Computed values

1. the gas-phase silylation Sc(N(CH3)2)3 + SiH4 → Sc(N(CH3)2)2(SiH3) + HN(CH3)2: ωB97X-D3(BJ) Sc-Si distance (new bond in the first product) 2.76 Å, Sc-Si Mayer bond order (new bond in the first product) 0.84, Hirshfeld charge on the Sc in the first product 0.63 e, H-N distance (new bond in the second product) 1.01 Å, H-N Mayer bond order (new bond in the second product) 0.98
2. reaction ScCl₃(g) + SiHCl₃(g) → Sc(SiCl₃)Cl₂(g) + HCl(g): ωB97X-D3(BJ) (remark: an atom bridges the metal and another atom in the product) Sc-Si distance (new bond in the first product) 2.62 Å, Sc-Si Mayer bond order (new bond in the first product) 0.70, Hirshfeld charge on the Sc in the first product 0.49 e